compound; symmetry; system; functional; remark; lowest eigenvalue of the saddle-point elastic dipole tensor relative to the orientation-averaged ground state (positive for lattice expansion) [eV]; middle eigenvalue of ΔP = P_saddle − ⟨P_ground state⟩, with ⟨ ⟩ the average over orientations (positive for lattice expansion) [eV]; ΔP_max, largest principal elastic dipole of the transition state after subtracting the orientation-averaged ground-state dipole (positive for dilatation of the crystal) [eV]
sinoite (disilicon dinitride oxide); -; interstitial Au diffusion, path: the lowest for long-range travel along one line, charge -1; hybrid DFT (HSE06); "a rival form or path lies close; not checked against measurements"; -3.6; 1.3; 8.2
3C-gallium phosphide; -; interstitial Ge diffusion, path: the lowest for long-range travel, charge 0; DD-r2SCAN; "a rival form or path lies close; not checked against measurements"; -7.1; -1.8; 9.5
cubic boron nitride; -; interstitial Sn diffusion, path: the lowest for long-range travel, charge +2; DFT (r2SCAN); "a rival form or path lies close; not checked against measurements"; -37.1; 5.8; 42.6
fcc gold; -; Re–vacancy pair moving on the Au sublattice, path: the lowest for long-range travel; DFT (r2SCAN); the same calculation in PBEsol missed its lab check; 2.2; 3.0; 9.1
Ag (silver); Fm-3m; Cr–vacancy pair moving on the Ag sublattice, path: the lowest for long-range travel; DFT (r2SCAN); "a rival form or path lies close; the same calculation in PBEsol missed its lab check"; -0.5; 0.9; 5.3
hafnon (hafnium silicate); -; interstitial Ge diffusion, path: the lowest for long-range travel along one line, charge +4; DFT-PBEsol; "depends on the cell's size; a rival form or path lies close; not checked against measurements"; -5.8; -3.8; 6.7
cubic Sc2O3; Ia-3; Zn migration by the vacancy mechanism, path: the lowest for long-range travel, on Sc's site, paired with a vacancy of Sc, charge -4; DFT-PBEsol; "the pair may not be bound; a rival form or path lies close; not checked against measurements"; -7.1; 2.4; 8.5
zinc-blende ZnS; F-43m; Ga migration by the interstitial mechanism, path: the lowest for long-range travel, charge +3; hybrid DFT (HSE06); "a rival form or path lies close; not checked against measurements"; -2.8; 3.4; 5.3